Relaxed structures from a DFT study of these cases:
- Mo(CO)6 adsorbed on a full inhibitor layer of benzenethiol (bound by PhSH → C6H5S* + ½ H2; 2.8 per nm²) on bare TiN(100)
- the reaction [C6H5S]* + Mo(CO)6 → [C6H5S]Mo(CO)5* + CO at a full inhibitor layer of benzenethiol (bound by PhSH → C6H5S* + ½ H2; 2.8 per nm²) on bare TiN(100)
- the reaction Mo(CO)6 → Mo(CO)5* + CO* at a full inhibitor layer of benzenethiol (bound by PhSH → C6H5S* + ½ H2; 2.8 per nm²) on bare TiN(100)
- Mo(CO)6 adsorbed on a full inhibitor layer of benzenethiol (bound by PhSH → C6H5S* + ½ H2; 2.8 per nm²), less one molecule per cell, on bare TiN(100)
- the reaction Mo(CO)6 → Mo(CO)5* + CO* at a full inhibitor layer of benzenethiol (bound by PhSH → C6H5S* + ½ H2; 2.8 per nm²), less one molecule per cell, on bare TiN(100)
- the reaction [C6H5S]* + Mo(CO)6 → [C6H5S]Mo(CO)5* + CO at a full inhibitor layer of benzenethiol (bound by PhSH → C6H5S* + ½ H2; 2.8 per nm²), less one molecule per cell, on bare TiN(100)

They can include metastable forms and reference structures, such as a clean host or a free molecule. Learned potentials proposed many of the starting structures, and made any amorphous part.

A slab (C24H20N80S4Ti80), relaxed in r2SCAN+rVV10 with the first 80 atoms held:
208
Lattice="13.3585 0 0 0 13.3585 0 0 0 25" pbc="T T F"
N 0 0 6
N 6.679 0 6
Ti 4.676 0.668 6
Ti 11.355 0.668 6
N 2.672 1.336 6
N 9.351 1.336 6
Ti 0.668 2.004 6
Ti 7.347 2.004 6
N 5.343 2.672 6
N 12.023 2.672 6
Ti 3.34 3.34 6
Ti 10.019 3.34 6
N 1.336 4.008 6
N 8.015 4.008 6
Ti 6.011 4.676 6
Ti 12.691 4.676 6
N 4.008 5.343 6
N 10.687 5.343 6
Ti 2.004 6.011 6
Ti 8.683 6.011 6
N 0 6.679 6
N 6.679 6.679 6
Ti 4.676 7.347 6
Ti 11.355 7.347 6
N 2.672 8.015 6
N 9.351 8.015 6
Ti 0.668 8.683 6
Ti 7.347 8.683 6
N 5.343 9.351 6
N 12.023 9.351 6
Ti 3.34 10.019 6
Ti 10.019 10.019 6
N 1.336 10.687 6
N 8.015 10.687 6
Ti 6.011 11.355 6
Ti 12.691 11.355 6
N 4.008 12.023 6
N 10.687 12.023 6
Ti 2.004 12.691 6
Ti 8.683 12.691 6
Ti 0 0 8.112
Ti 6.679 0 8.112
N 4.676 0.668 8.112
N 11.355 0.668 8.112
Ti 2.672 1.336 8.112
Ti 9.351 1.336 8.112
N 0.668 2.004 8.112
N 7.347 2.004 8.112
Ti 5.343 2.672 8.112
Ti 12.023 2.672 8.112
N 3.34 3.34 8.112
N 10.019 3.34 8.112
Ti 1.336 4.008 8.112
Ti 8.015 4.008 8.112
N 6.011 4.676 8.112
N 12.691 4.676 8.112
Ti 4.008 5.343 8.112
Ti 10.687 5.343 8.112
N 2.004 6.011 8.112
N 8.683 6.011 8.112
Ti 0 6.679 8.112
Ti 6.679 6.679 8.112
N 4.676 7.347 8.112
N 11.355 7.347 8.112
Ti 2.672 8.015 8.112
Ti 9.351 8.015 8.112
N 0.668 8.683 8.112
N 7.347 8.683 8.112
Ti 5.343 9.351 8.112
Ti 12.023 9.351 8.112
N 3.34 10.019 8.112
N 10.019 10.019 8.112
Ti 1.336 10.687 8.112
Ti 8.015 10.687 8.112
N 6.011 11.355 8.112
N 12.691 11.355 8.112
Ti 4.008 12.023 8.112
Ti 10.687 12.023 8.112
N 2.004 12.691 8.112
N 8.683 12.691 8.112
Ti 4.673 0.655 10.234
Ti 11.348 0.687 10.249
Ti 0.665 2.009 10.237
Ti 7.351 1.993 10.235
N 5.345 2.669 10.241
Ti 10.021 3.342 10.204
Ti 3.344 3.361 10.221
N 1.333 4.009 10.243
N 8.007 4.004 10.245
Ti 5.994 4.686 10.22
Ti 12.677 4.666 10.221
Ti 2.024 6.003 10.222
Ti 8.698 5.997 10.244
N 0.007 6.683 10.242
N 6.684 6.679 10.244
Ti 4.667 7.326 10.234
Ti 11.351 7.343 10.227
N 9.354 8.011 10.247
Ti 0.68 8.71 10.218
Ti 7.349 8.685 10.22
N 5.337 9.343 10.243
N 12.028 9.352 10.247
Ti 10.027 10.019 10.23
N 8.019 10.682 10.238
Ti 6.012 11.355 10.204
Ti 12.717 11.355 10.222
N 10.688 12.029 10.247
Ti 2.01 12.675 10.235
Ti 8.659 12.684 10.242
N 0 0.007 10.253
N 2.67 1.338 10.256
N 9.345 1.33 10.251
N 12.021 2.674 10.263
N 4.008 5.344 10.253
N 10.689 5.343 10.254
N 2.675 8.021 10.251
Ti 3.332 10.039 10.261
N 1.344 10.692 10.268
N 4.011 12.022 10.267
N 6.673 13.357 10.262
Ti 5.346 2.677 12.233
N 9.97 3.313 12.21
Ti 6.686 6.677 12.24
Ti 13.356 6.684 12.221
Ti 9.363 8.003 12.247
N 6.036 11.302 12.192
Ti 10.678 12.032 12.237
Ti 13.356 0.022 12.257
N 4.661 0.701 12.319
Ti 2.672 1.345 12.282
Ti 9.327 1.326 12.278
Ti 12.005 2.71 12.332
N 3.339 3.344 12.287
Ti 1.34 4.003 12.26
Ti 8.011 4.001 12.276
N 6.025 4.672 12.331
N 12.732 4.701 12.295
Ti 10.697 5.338 12.343
N 1.989 6.023 12.335
Ti 2.673 8.02 12.254
N 0.675 8.664 12.321
N 7.355 8.672 12.325
Ti 5.353 9.333 12.276
Ti 12.038 9.357 12.256
Ti 8.026 10.661 12.271
N 12.667 11.377 12.299
Ti 4.031 12.031 12.348
Ti 6.652 13.339 12.345
N 11.35 0.672 12.408
N 0.662 2.019 12.367
N 7.333 1.995 12.366
Ti 4.006 5.345 12.417
N 8.684 6.014 12.394
N 4.679 7.344 12.377
N 11.367 7.346 12.394
N 3.341 10.02 12.409
N 10.033 10.02 12.382
Ti 1.342 10.7 12.436
N 2.017 12.709 12.354
N 8.679 12.683 12.396
S 11.179 4.142 14.604
S 5.468 12.462 14.644
S 0.572 10.814 14.774
H 4.563 2.353 14.897
S 3.91 5.178 14.893
H 8.496 5.176 14.935
C 6.229 10.908 14.916
C 9.66 3.37 15.003
C 5.458 9.733 15.015
H 4.376 9.806 14.988
C 7.631 10.79 15.016
H 8.24 11.685 14.961
C 3.492 2.45 15.058
C 2.924 3.735 15.129
C 8.462 4.101 15.077
H 3.192 0.329 15.189
C 2.719 1.305 15.227
H 10.528 1.405 15.179
C 9.609 1.981 15.223
H 1.479 8.083 15.222
C 6.068 8.505 15.291
C 8.225 9.558 15.3
C 7.264 3.475 15.433
C 1.55 3.823 15.392
H 5.439 7.628 15.414
H 9.302 9.509 15.426
C 1.356 1.413 15.513
H 6.355 4.066 15.507
H 1.089 4.802 15.483
C 7.448 8.414 15.453
C 8.41 1.371 15.583
C 0.786 2.673 15.609
H 0.766 0.516 15.667
C 7.239 2.112 15.701
H 7.912 7.468 15.707
H 8.391 0.308 15.793
H 13.094 2.782 15.841
C 2.014 8.737 15.907
C 1.773 10.117 15.869
H 6.324 1.618 16
H 2.279 12.008 16.75
C 2.89 8.197 16.842
C 2.455 10.939 16.772
H 3.057 7.126 16.851
C 3.552 9.024 17.743
C 3.338 10.396 17.697
H 3.856 11.052 18.386
H 4.235 8.6 18.469

A slab (C30H20MoN80O6S4Ti80), relaxed in r2SCAN+rVV10 with the first 80 atoms held:
221
Lattice="13.3585 0 0 0 13.3585 0 0 0 27.5" pbc="T T F"
N 0 0 6
N 6.679 0 6
Ti 4.676 0.668 6
Ti 11.355 0.668 6
N 2.672 1.336 6
N 9.351 1.336 6
Ti 0.668 2.004 6
Ti 7.347 2.004 6
N 5.343 2.672 6
N 12.023 2.672 6
Ti 3.34 3.34 6
Ti 10.019 3.34 6
N 1.336 4.008 6
N 8.015 4.008 6
Ti 6.011 4.676 6
Ti 12.691 4.676 6
N 4.008 5.343 6
N 10.687 5.343 6
Ti 2.004 6.011 6
Ti 8.683 6.011 6
N 0 6.679 6
N 6.679 6.679 6
Ti 4.676 7.347 6
Ti 11.355 7.347 6
N 2.672 8.015 6
N 9.351 8.015 6
Ti 0.668 8.683 6
Ti 7.347 8.683 6
N 5.343 9.351 6
N 12.023 9.351 6
Ti 3.34 10.019 6
Ti 10.019 10.019 6
N 1.336 10.687 6
N 8.015 10.687 6
Ti 6.011 11.355 6
Ti 12.691 11.355 6
N 4.008 12.023 6
N 10.687 12.023 6
Ti 2.004 12.691 6
Ti 8.683 12.691 6
Ti 0 0 8.112
Ti 6.679 0 8.112
N 4.676 0.668 8.112
N 11.355 0.668 8.112
Ti 2.672 1.336 8.112
Ti 9.351 1.336 8.112
N 0.668 2.004 8.112
N 7.347 2.004 8.112
Ti 5.343 2.672 8.112
Ti 12.023 2.672 8.112
N 3.34 3.34 8.112
N 10.019 3.34 8.112
Ti 1.336 4.008 8.112
Ti 8.015 4.008 8.112
N 6.011 4.676 8.112
N 12.691 4.676 8.112
Ti 4.008 5.343 8.112
Ti 10.687 5.343 8.112
N 2.004 6.011 8.112
N 8.683 6.011 8.112
Ti 0 6.679 8.112
Ti 6.679 6.679 8.112
N 4.676 7.347 8.112
N 11.355 7.347 8.112
Ti 2.672 8.015 8.112
Ti 9.351 8.015 8.112
N 0.668 8.683 8.112
N 7.347 8.683 8.112
Ti 5.343 9.351 8.112
Ti 12.023 9.351 8.112
N 3.34 10.019 8.112
N 10.019 10.019 8.112
Ti 1.336 10.687 8.112
Ti 8.015 10.687 8.112
N 6.011 11.355 8.112
N 12.691 11.355 8.112
Ti 4.008 12.023 8.112
Ti 10.687 12.023 8.112
N 2.004 12.691 8.112
N 8.683 12.691 8.112
Ti 11.344 0.65 10.248
Ti 4.684 0.669 10.236
N 2.669 1.331 10.24
Ti 0.657 2.003 10.214
Ti 7.339 1.998 10.245
N 12.015 2.666 10.241
Ti 3.347 3.355 10.2
Ti 10.021 3.351 10.227
N 1.329 4.009 10.24
N 8.013 4.002 10.245
Ti 6.004 4.675 10.218
Ti 12.669 4.678 10.217
N 4.011 5.345 10.25
N 10.687 5.342 10.248
Ti 2.023 6.006 10.235
Ti 8.703 5.994 10.218
N 0.009 6.684 10.237
N 6.684 6.68 10.238
Ti 4.665 7.339 10.227
Ti 11.351 7.334 10.218
N 9.353 8.018 10.238
Ti 0.673 8.712 10.241
Ti 7.347 8.692 10.212
N 5.339 9.348 10.239
N 12.028 9.351 10.238
Ti 10.041 10.032 10.235
N 8.021 10.687 10.239
Ti 6.006 11.359 10.203
Ti 1.996 12.66 10.241
N 6.675 0.001 10.266
N 13.357 0 10.251
N 9.344 1.334 10.259
N 5.342 2.674 10.262
N 2.672 8.02 10.255
Ti 3.337 10.034 10.264
N 1.338 10.687 10.278
Ti 12.705 11.358 10.269
N 4.007 12.027 10.271
N 10.687 12.022 10.258
Ti 8.669 12.689 10.259
Ti 2.665 1.337 12.223
Ti 12.002 2.686 12.24
N 3.286 3.318 12.239
Ti 0.005 6.663 12.219
Ti 6.684 6.688 12.222
Ti 9.342 8.008 12.231
N 6.034 11.31 12.192
Ti 0.003 0.027 12.291
Ti 6.638 -0.001 12.35
N 4.648 0.714 12.333
Ti 9.332 1.319 12.292
N 0.666 2.026 12.311
Ti 5.323 2.712 12.326
N 10.014 3.335 12.313
Ti 1.334 4 12.252
Ti 8.037 4.001 12.271
N 6.06 4.699 12.278
N 12.701 4.672 12.341
Ti 4.022 5.334 12.343
N 8.669 6.019 12.331
N 11.361 7.344 12.311
Ti 2.685 8.011 12.268
N 7.356 8.678 12.315
Ti 5.361 9.335 12.276
Ti 12.025 9.338 12.273
Ti 8.023 10.673 12.271
Ti 10.678 12.012 12.312
N 11.349 0.676 12.369
N 7.324 2.004 12.365
Ti 10.696 5.382 12.401
N 2.007 6.015 12.375
N 4.684 7.339 12.378
N 0.672 8.662 12.355
N 3.353 10.016 12.394
N 10.016 10.001 12.353
Ti 1.346 10.686 12.412
N 12.69 11.359 12.384
Ti 4.031 12.039 12.359
N 2.017 12.709 12.365
N 8.671 12.688 12.395
H 1.877 5.116 14.512
O 0.155 0.611 14.57
S 4.638 4.208 14.586
O 11.953 8.863 14.563
O 10.68 11.779 14.638
H 1.681 7.881 14.7
S 5.457 12.486 14.652
S 10.701 5.646 14.881
C 5.543 9.735 14.939
H 4.462 9.764 14.864
C 6.263 10.947 14.908
H 8.243 11.791 15.039
C 1.929 4.235 15.147
S 1.318 10.763 15.064
C 7.663 10.878 15.05
C 8.529 3.972 15.19
C 9.933 4.09 15.16
H 7.918 4.871 15.184
C 6.19 8.522 15.2
C 8.699 1.561 15.317
C 10.087 1.675 15.328
H 6.844 2.658 15.308
C 7.926 2.723 15.276
C 10.698 2.923 15.26
H 11.781 2.993 15.268
C 3.17 3.604 15.34
H 5.594 7.617 15.26
C 8.293 9.658 15.315
H 8.214 0.596 15.402
H 10.704 0.791 15.407
C 7.565 8.477 15.41
C 2.287 8.206 15.546
H 9.366 9.646 15.467
C 11.498 11.653 15.463
C 13.345 13.309 15.512
H 8.069 7.543 15.633
C 11.993 8.38 15.589
H 13.244 4.414 15.753
C 0.809 3.856 15.882
C 2.248 9.546 15.943
H 3.059 6.246 15.961
C 3.234 2.528 16.233
C 3.03 7.28 16.275
H 4.178 2.017 16.386
C 0.898 2.817 16.798
Mo 12.971 11.845 16.777
C 2.112 2.152 16.956
C 2.976 9.932 17.073
H 0.035 2.53 17.389
C 3.721 7.668 17.414
H 2.999 10.977 17.353
H 2.2 1.347 17.672
C 3.692 9.001 17.809
C 12.784 10.074 17.878
C 11.692 12.84 17.919
H 4.286 6.937 17.98
C 1.035 12.385 18.19
O 10.94 0.087 18.544
O 12.758 9.151 18.545
H 4.247 9.325 18.682
O 1.714 12.736 19.039

A slab (C29H20MoN80O5S4Ti80), relaxed in r2SCAN+rVV10 with the first 80 atoms held:
219
Lattice="13.3585 0 0 0 13.3585 0 0 0 27.5" pbc="T T F"
N 0 0 6
N 6.679 0 6
Ti 4.676 0.668 6
Ti 11.355 0.668 6
N 2.672 1.336 6
N 9.351 1.336 6
Ti 0.668 2.004 6
Ti 7.347 2.004 6
N 5.343 2.672 6
N 12.023 2.672 6
Ti 3.34 3.34 6
Ti 10.019 3.34 6
N 1.336 4.008 6
N 8.015 4.008 6
Ti 6.011 4.676 6
Ti 12.691 4.676 6
N 4.008 5.343 6
N 10.687 5.343 6
Ti 2.004 6.011 6
Ti 8.683 6.011 6
N 0 6.679 6
N 6.679 6.679 6
Ti 4.676 7.347 6
Ti 11.355 7.347 6
N 2.672 8.015 6
N 9.351 8.015 6
Ti 0.668 8.683 6
Ti 7.347 8.683 6
N 5.343 9.351 6
N 12.023 9.351 6
Ti 3.34 10.019 6
Ti 10.019 10.019 6
N 1.336 10.687 6
N 8.015 10.687 6
Ti 6.011 11.355 6
Ti 12.691 11.355 6
N 4.008 12.023 6
N 10.687 12.023 6
Ti 2.004 12.691 6
Ti 8.683 12.691 6
Ti 0 0 8.112
Ti 6.679 0 8.112
N 4.676 0.668 8.112
N 11.355 0.668 8.112
Ti 2.672 1.336 8.112
Ti 9.351 1.336 8.112
N 0.668 2.004 8.112
N 7.347 2.004 8.112
Ti 5.343 2.672 8.112
Ti 12.023 2.672 8.112
N 3.34 3.34 8.112
N 10.019 3.34 8.112
Ti 1.336 4.008 8.112
Ti 8.015 4.008 8.112
N 6.011 4.676 8.112
N 12.691 4.676 8.112
Ti 4.008 5.343 8.112
Ti 10.687 5.343 8.112
N 2.004 6.011 8.112
N 8.683 6.011 8.112
Ti 0 6.679 8.112
Ti 6.679 6.679 8.112
N 4.676 7.347 8.112
N 11.355 7.347 8.112
Ti 2.672 8.015 8.112
Ti 9.351 8.015 8.112
N 0.668 8.683 8.112
N 7.347 8.683 8.112
Ti 5.343 9.351 8.112
Ti 12.023 9.351 8.112
N 3.34 10.019 8.112
N 10.019 10.019 8.112
Ti 1.336 10.687 8.112
Ti 8.015 10.687 8.112
N 6.011 11.355 8.112
N 12.691 11.355 8.112
Ti 4.008 12.023 8.112
Ti 10.687 12.023 8.112
N 2.004 12.691 8.112
N 8.683 12.691 8.112
N 13.357 0.001 10.24
Ti 4.682 0.669 10.235
Ti 11.348 0.654 10.242
N 2.668 1.331 10.24
Ti 0.659 2.004 10.22
Ti 7.336 2 10.242
N 12.016 2.669 10.243
Ti 3.345 3.353 10.202
Ti 10.022 3.362 10.232
N 1.328 4.006 10.243
N 8.014 4.004 10.247
Ti 6.008 4.676 10.22
Ti 12.671 4.68 10.221
Ti 2.021 5.997 10.234
Ti 8.707 5.999 10.22
N 0.007 6.678 10.242
N 6.688 6.68 10.239
Ti 4.669 7.336 10.225
Ti 11.352 7.336 10.239
N 2.674 8.014 10.249
N 9.357 8.02 10.249
Ti 0.669 8.697 10.215
Ti 7.351 8.692 10.22
N 5.342 9.346 10.241
Ti 10.042 10.029 10.242
N 8.02 10.686 10.24
Ti 6.006 11.36 10.207
Ti 12.693 11.364 10.241
N 10.681 12.025 10.247
Ti 1.996 12.667 10.242
Ti 8.663 12.687 10.247
N 6.673 0.003 10.266
N 9.344 1.338 10.257
N 5.341 2.675 10.263
N 4.013 5.342 10.25
N 10.69 5.347 10.256
N 12.028 9.35 10.258
Ti 3.345 10.03 10.263
N 1.337 10.684 10.263
N 4.006 12.026 10.269
Ti 2.663 1.332 12.228
Ti 12.005 2.68 12.24
N 3.29 3.316 12.233
Ti 0.006 6.667 12.235
Ti 6.687 6.691 12.222
N 6.029 11.309 12.203
Ti 0.006 0.023 12.285
N 4.646 0.714 12.326
Ti 9.332 1.327 12.272
N 0.664 2.013 12.337
Ti 5.324 2.714 12.324
N 10.017 3.333 12.329
Ti 1.336 3.994 12.268
Ti 8.032 3.998 12.276
N 6.06 4.701 12.283
N 12.701 4.67 12.344
Ti 4.023 5.331 12.345
N 8.669 6.022 12.324
Ti 2.686 7.998 12.255
Ti 9.361 8.015 12.25
N 0.695 8.638 12.267
N 7.355 8.679 12.329
Ti 5.35 9.338 12.274
Ti 12.043 9.354 12.317
Ti 1.337 10.672 12.33
Ti 8.017 10.671 12.271
N 12.68 11.383 12.317
Ti 10.662 12.026 12.297
Ti 6.637 0.007 12.35
N 11.342 0.683 12.364
N 7.328 2.006 12.373
Ti 10.697 5.375 12.421
N 2.009 6.01 12.368
N 4.685 7.336 12.384
N 11.373 7.359 12.376
N 3.342 10.012 12.414
N 10.025 10.011 12.372
Ti 4.022 12.036 12.351
N 2.013 12.69 12.381
N 8.663 12.697 12.37
O 0.162 0.196 14.513
H 1.847 5.089 14.53
S 4.595 4.204 14.601
O 10.505 11.975 14.556
S 0.034 9.88 14.676
S 5.438 12.542 14.653
S 10.608 5.578 14.891
C 1.875 4.122 15.025
H 2.748 8.995 14.974
H 4.417 9.88 15.033
C 7.637 10.922 15.039
C 6.235 11.01 14.953
H 8.222 11.829 14.978
H 7.769 4.866 15.093
C 5.497 9.816 15.058
C 3.116 3.501 15.229
C 8.369 3.964 15.189
C 9.772 4.059 15.194
C 6.135 8.596 15.303
C 8.262 9.698 15.297
H 6.662 2.69 15.39
C 7.744 2.734 15.386
C 10.509 2.889 15.406
H 11.59 2.94 15.423
H 5.54 7.693 15.391
C 7.518 8.53 15.441
H 9.342 9.664 15.397
C -0.001 12.83 15.409
H 13.149 4.168 15.474
C 2.122 8.286 15.505
C 0.736 8.453 15.456
C 11.192 11.747 15.474
C 8.49 1.575 15.576
C 9.879 1.666 15.597
C 0.717 3.618 15.611
H 8.016 7.589 15.645
H 7.985 0.632 15.741
H 10.486 0.791 15.788
C 3.155 2.321 15.985
H 4.1 1.811 16.137
H 12.193 7.649 16.065
C 13.269 7.556 16.136
C 2.676 7.292 16.307
C 0.775 2.48 16.402
H 3.75 7.176 16.367
C 1.996 1.829 16.572
Mo 12.73 11.442 16.655
H 13.242 2.098 16.887
C 0.471 6.575 16.941
C 1.853 6.455 17.048
H 2.05 0.93 17.176
C 1.293 11.1 17.401
H 13.177 5.899 17.48
H 2.286 5.689 17.679
C 11.774 9.913 17.716
O 2.377 10.942 17.712
C 12.224 12.772 18.055
O 11.169 9.123 18.273
O 11.929 0.222 18.818

A slab (C36H25MoN80O6S5Ti80), relaxed in r2SCAN+rVV10 with the first 80 atoms held:
233
Lattice="13.3585 0 0 0 13.3585 0 0 0 27.5" pbc="T T F"
N 0 0 6
N 6.679 0 6
Ti 4.676 0.668 6
Ti 11.355 0.668 6
N 2.672 1.336 6
N 9.351 1.336 6
Ti 0.668 2.004 6
Ti 7.347 2.004 6
N 5.343 2.672 6
N 12.023 2.672 6
Ti 3.34 3.34 6
Ti 10.019 3.34 6
N 1.336 4.008 6
N 8.015 4.008 6
Ti 6.011 4.676 6
Ti 12.691 4.676 6
N 4.008 5.343 6
N 10.687 5.343 6
Ti 2.004 6.011 6
Ti 8.683 6.011 6
N 0 6.679 6
N 6.679 6.679 6
Ti 4.676 7.347 6
Ti 11.355 7.347 6
N 2.672 8.015 6
N 9.351 8.015 6
Ti 0.668 8.683 6
Ti 7.347 8.683 6
N 5.343 9.351 6
N 12.023 9.351 6
Ti 3.34 10.019 6
Ti 10.019 10.019 6
N 1.336 10.687 6
N 8.015 10.687 6
Ti 6.011 11.355 6
Ti 12.691 11.355 6
N 4.008 12.023 6
N 10.687 12.023 6
Ti 2.004 12.691 6
Ti 8.683 12.691 6
Ti 0 0 8.112
Ti 6.679 0 8.112
N 4.676 0.668 8.112
N 11.355 0.668 8.112
Ti 2.672 1.336 8.112
Ti 9.351 1.336 8.112
N 0.668 2.004 8.112
N 7.347 2.004 8.112
Ti 5.343 2.672 8.112
Ti 12.023 2.672 8.112
N 3.34 3.34 8.112
N 10.019 3.34 8.112
Ti 1.336 4.008 8.112
Ti 8.015 4.008 8.112
N 6.011 4.676 8.112
N 12.691 4.676 8.112
Ti 4.008 5.343 8.112
Ti 10.687 5.343 8.112
N 2.004 6.011 8.112
N 8.683 6.011 8.112
Ti 0 6.679 8.112
Ti 6.679 6.679 8.112
N 4.676 7.347 8.112
N 11.355 7.347 8.112
Ti 2.672 8.015 8.112
Ti 9.351 8.015 8.112
N 0.668 8.683 8.112
N 7.347 8.683 8.112
Ti 5.343 9.351 8.112
Ti 12.023 9.351 8.112
N 3.34 10.019 8.112
N 10.019 10.019 8.112
Ti 1.336 10.687 8.112
Ti 8.015 10.687 8.112
N 6.011 11.355 8.112
N 12.691 11.355 8.112
Ti 4.008 12.023 8.112
Ti 10.687 12.023 8.112
N 2.004 12.691 8.112
N 8.683 12.691 8.112
Ti 11.335 0.64 10.238
Ti 4.67 0.659 10.229
N 2.672 1.337 10.25
Ti 0.675 2.009 10.225
Ti 7.354 1.994 10.234
N 5.345 2.671 10.241
N 12.02 2.665 10.243
Ti 3.34 3.37 10.219
Ti 10.019 3.364 10.224
N 1.328 4.009 10.242
N 8.009 4.003 10.248
Ti 6.003 4.685 10.224
Ti 12.678 4.685 10.224
Ti 2.012 5.995 10.223
Ti 8.698 5.992 10.229
N 0.003 6.691 10.249
N 6.682 6.68 10.243
Ti 4.661 7.327 10.23
Ti 11.341 7.331 10.23
N 2.668 8.018 10.247
N 9.353 8.02 10.248
Ti 0.674 8.719 10.245
Ti 7.352 8.685 10.221
N 5.341 9.343 10.243
N 12.023 9.347 10.246
Ti 3.343 10.036 10.232
Ti 10.038 10.051 10.245
N 8.02 10.683 10.245
Ti 6.014 11.361 10.206
Ti 12.695 11.353 10.229
Ti 2.001 12.66 10.234
Ti 8.676 12.679 10.244
N 0.001 0.002 10.253
N 6.678 0 10.265
N 9.35 1.336 10.258
N 4.008 5.346 10.251
N 10.688 5.344 10.255
N 1.341 10.687 10.26
N 4.01 12.026 10.269
N 10.687 12.024 10.264
Ti 5.354 2.68 12.234
Ti 12.028 2.677 12.235
Ti 6.672 6.684 12.235
Ti 13.351 6.688 12.235
Ti 2.671 8.008 12.247
Ti 9.352 8.005 12.248
N 6.033 11.304 12.193
N 4.659 0.713 12.314
Ti 9.332 1.336 12.277
Ti 2.663 1.353 12.268
N 0.666 2.007 12.334
N 3.34 3.339 12.281
N 10.02 3.329 12.291
Ti 1.326 4.006 12.28
Ti 8.013 4.008 12.291
N 6.019 4.678 12.328
N 12.701 4.679 12.328
N 1.981 6.023 12.331
N 8.666 6.022 12.341
N 7.346 8.673 12.326
Ti 5.349 9.337 12.271
Ti 12.013 9.36 12.27
N 3.361 10.008 12.33
Ti 8.024 10.666 12.284
N 12.703 11.348 12.277
N 2.016 12.717 12.338
Ti 13.357 13.356 12.261
N 11.358 0.693 12.352
N 7.341 1.999 12.366
Ti 4.002 5.339 12.409
Ti 10.687 5.342 12.415
N 4.671 7.345 12.372
N 11.355 7.351 12.372
N 0.671 8.681 12.392
N 10.02 10.017 12.378
Ti 1.375 10.686 12.449
Ti 4.037 12.049 12.359
Ti 10.696 12.04 12.447
N 8.671 12.69 12.364
Ti 6.648 13.348 12.35
H 12.468 9.854 14.398
S 5.452 12.531 14.605
H 2.352 8.367 14.798
S 1.56 11.234 14.807
S 11.075 12.398 14.84
S 3.86 5.125 14.871
S 10.608 5.095 14.874
H 7.735 5.326 14.924
C 6.134 10.945 14.919
H 8.211 11.574 14.941
C 2.698 3.811 15.032
C 9.332 3.897 15.044
C 7.982 4.277 15.046
H 0.967 5.086 15.026
C 5.275 9.836 15.049
H 4.203 10.003 15.03
C 7.525 10.73 14.996
C 1.318 4.06 15.066
H 4.185 2.246 15.158
C 3.123 2.47 15.159
C 11.777 9.732 15.236
H 10.662 2.202 15.265
C 9.629 2.536 15.266
C 0.404 3.022 15.295
C 5.789 8.568 15.335
C 8.022 9.45 15.266
C 2.208 1.44 15.355
C 0.839 1.714 15.444
H 12.709 3.281 15.369
C 6.977 3.361 15.376
H 5.955 3.724 15.433
H 9.092 9.308 15.355
H 2.563 0.42 15.475
H 5.099 7.744 15.49
H 12.249 7.659 15.536
C 7.163 8.373 15.456
H 0.134 0.907 15.623
C 8.622 1.629 15.577
C 7.294 2.045 15.664
H 7.567 7.401 15.719
C 11.128 10.876 15.722
H 8.898 0.599 15.777
C 1.984 8.649 15.783
H 6.524 1.338 15.944
C 11.733 8.529 15.927
C 1.531 9.953 16.01
H 2.371 6.713 16.599
C 2 7.711 16.805
C 10.512 10.796 16.977
C 11.064 8.452 17.143
O 13.084 5.565 17.258
C 1.084 10.287 17.296
H 10.036 11.681 17.385
H 0.721 11.291 17.48
H 11.019 7.512 17.679
C 10.484 9.597 17.678
O 11.182 1.51 17.944
O 8.484 5.441 17.857
C 12.343 5.127 18.007
C 1.556 8.056 18.077
C 1.096 9.346 18.314
C 11.111 2.534 18.445
C 9.415 5.017 18.363
H 9.989 9.555 18.642
H 1.57 7.323 18.874
H 0.741 9.625 19.3
Mo 11.062 4.354 19.409
C 11.079 6.164 20.369
C 12.682 3.768 20.52
C 9.808 3.57 20.836
O 11.098 7.182 20.888
O 0.225 3.458 21.149
O 9.117 3.126 21.629
